Calculated properties

Calculations on amorphous C79H21 at 2.713 g/cm³ with r2SCAN+rVV10 (remark: a learned potential made the glass; the glass is under strong stress) yield a phonon heat capacity Cv(100 K) in the harmonic approximation of 0.0786 J g⁻¹ K⁻¹, a phonon heat capacity Cv(150 K) in the harmonic approximation of 0.201 J g⁻¹ K⁻¹, a phonon heat capacity Cv(200 K) in the harmonic approximation of 0.357 J g⁻¹ K⁻¹, a phonon heat capacity Cv(250 K) in the harmonic approximation of 0.530 J g⁻¹ K⁻¹, a phonon heat capacity Cv(300 K) in the harmonic approximation of 0.709 J g⁻¹ K⁻¹ and a phonon heat capacity Cv(400 K) in the harmonic approximation of 1.05 J g⁻¹ K⁻¹.
Calculations on amorphous Si67P23Al10 oxide with r2SCAN+rVV10 (remark: a learned potential made the glass; the cells have voids) yield a phonon heat capacity Cv(500 K) in the harmonic approximation of 0.965 J g⁻¹ K⁻¹ and a phonon heat capacity Cv(600 K) in the harmonic approximation of 1.03 J g⁻¹ K⁻¹.
With r2SCAN+rVV10, we obtain for glassy 68.7HfO₂–22.7La₂O₃–8.6SiO₂ (mol%) (remark: a learned potential made the glass) a phonon heat capacity Cv(500 K) in the harmonic approximation of 0.347 J g⁻¹ K⁻¹ and a phonon heat capacity Cv(600 K) in the harmonic approximation of 0.358 J g⁻¹ K⁻¹.
Calculations on glassy Ge₄₁As₂₀Te₃₉ with r2SCAN+rVV10 (remark: a learned potential made the glass) yield a phonon heat capacity Cv(500 K) in the harmonic approximation of 0.260 J g⁻¹ K⁻¹ and a phonon heat capacity Cv(600 K) in the harmonic approximation of 0.261 J g⁻¹ K⁻¹.